The C-C pair (C_Si–C_i) in 4H-SiC (4H polytype, charge -1, spin 1/2, on the quasi-cubic site of Si, about Cs symmetry, nucleus: C with 4 Si at 1.86 to 1.89 Å, 4.29 Å from the atom with the most spin, mean of 2 alike) was studied in DD-PBE0 on HSE06 geometries, where its A_iso(¹³C) equals 10.7 MHz, its anisotropic ¹³C HFC A_aniso (A∥ = A_iso + 2A_aniso) equals 1.07 MHz and its N↑ − N↓ in the atom's Voronoi cell equals 0.011 electrons.
Within HSE06, the Ge–vacancy pair (Ge_C–v_C) in cubic C [Fd-3m] (charge -1, spin 1/2, about C2h symmetry, nucleus: C with 4 C at 1.52 to 1.56 Å, 1.52 Å from the atom with the most spin, mean of 4 alike) is found to have an A_iso(¹³C) of -7.41 MHz, an anisotropic ¹³C HFC A_aniso (A∥ = A_iso + 2A_aniso) of 1.56 MHz, a N↑ − N↓ in the atom's Voronoi cell of 0.005 electrons, a s contribution to the site's PAW-sphere spin magnetisation of -0.001 electrons and an integrated p spin density inside the atomic PAW sphere of 0.003 electrons.